Computed values

r2SCAN with a full core hole run on glassy InGaZnO₄, O atom (of a hydroxyl; neighbours Zn at 2.02 Å (which has 5 O), Zn at 2.08 Å (4 O), In at 2.39 Å (6 O); H at 0.979 Å; 0.98 Å from the defect) at interstitial H (charge +1; as a hydroxyl; nearest metals Zn at 2.4 Å, Zn at 2.5 Å, Zn at 2.5 Å, In at 2.7 Å and Ga at 2.9 Å), 1 eV line broadening, absolute energy scale set by the measured peak of ZnO (remark: not checked against measurements; a learned potential made the glass) finished: oxygen K-edge photoabsorption cross section at peak 1 of 2 = 1.22 Mb, maximum cross-section σ_max of O K-edge absorption peak 2 of 2 = 1.29 Mb